Calculated properties

The nitrogen-silicon pair (N_i–Si_Al) in AlN (charge -1, spin 1/2, about C1 symmetry, nucleus: N with 3 Al at 1.84 to 1.95 Å and 1 Si at 1.85 Å, 1.85 Å from the atom with the most spin) was studied in HSE06 (remark: this charge is never the stable one), where its isotropic hyperfine parameter A_iso of ¹⁴N equals 32.9 MHz, its nitrogen-14 anisotropic hyperfine parameter (A∥ − a)/2 equals 2.93 MHz, its Voronoi spin population of the atom equals 0.071 electrons, its net s-electron spin within the atom's projector augmented-wave sphere equals 0.011 electrons and its net p-electron spin within the atom's projector augmented-wave sphere equals 0.035 electrons.